crystal  symmetry  case  experimental value  theory  remark  specific surface energy [J m-2]
tetragonal CoPtPdNi  I4̄m2, No. 119  (100)-oriented surface, film 7.5 angstroms in thickness  -  GGA-PBEsol  -  2.33
CsRbH2Cl4  I422  (100) surface, 14.3 Å film  -  GGA-PBEsol  -  0.10
Pd3Se  Cmcm  (110) surface, 13.6 Å film  -  BLYP  doubtful: it includes the strain energy of another functional's geometry  0.65
tetragonal Ta₅W₃  P4/mmm, No. 123  (110)-oriented surface, film 9.1 angstroms in thickness  -  HSE  doubtful: it includes the strain energy of another functional's geometry  2.98
tetragonal Ti₄AgAl₅  P4/mmm, No. 123  (110)-oriented surface, film 4.0 angstroms in thickness  -  PET-MAD-S 1.6 (machine-learned potential)  -  1.63
cubic SnF₃  Fm3̄m, No. 225  (001)-oriented surface, film 8.7 angstroms in thickness  -  HSE  -  0.08
rhombohedral Ge₅SSe₃Te  R3m, No. 160  (112̄0)-oriented surface, film 7.9 angstroms in thickness  -  r²SCAN  -  0.23
cubic vanadium metal (V)  Pm3̄n, No. 223  (001)-oriented surface, film 8.9 angstroms in thickness  V (bcc, Im-3m): mean surface energy 2.5 J/m²  GGA-PBEsol  -  2.86
WSi2C3  I-4m2  (100) surface, 4.7 Å film  -  r²SCAN  -  1.90
RuCuAl2  Fm-3m  (110) surface, 8.4 Å film  -  rev-vdW-DF2  doubtful: it includes the strain energy of another functional's geometry  1.59
tetragonal Ti₅Zn₄Al  P4/mmm, No. 123  (110)-oriented surface, film 5.9 angstroms in thickness  -  HSE  doubtful: it includes the strain energy of another functional's geometry  1.76
Ta2NbW5  I4/mmm  (100) surface, 11.3 Å film  -  HSE12s  doubtful: it includes the strain energy of another functional's geometry  3.42
tetragonal CuSn₄  P4/nbm, No. 125  (100)-oriented surface, film 12.6 angstroms in thickness  -  r²SCAN  doubtful: the cells may differ in a second way, such as a distortion that only some of them made, so their differences needn't come from the stated change  0.49
tetragonal Zr₂N₂O  I4/mmm, No. 139  (101)-oriented surface, film 7.5 angstroms in thickness  -  HSE  -  1.02
hexagonal Ti₄AlC₂S  P6̄m2, No. 187  (112̄0)-oriented surface, film 4.7 angstroms in thickness  -  GGA-PBEsol  -  2.60
trigonal Nb₄Mo₃Ru₂  P3̄m1, No. 164  (0001)-oriented surface, film 8.2 angstroms in thickness  -  PET-OMat-S (machine-learned potential)  -  3.19